DFT results

With PBEsol, we obtain for a bismuth-for-arsenic substitution (Bi$_{As}$) (next to 3 Pd and 6 Zr) in PdZrAs [P31m, #157] (sublattice concentration 1/9) (remark: doubtful: the average over energy may be far from the value at the Fermi level itself, and can even change the other way) a DOS within ~0.4 eV of E$_{F}$ of 0.596 states/eV per atom.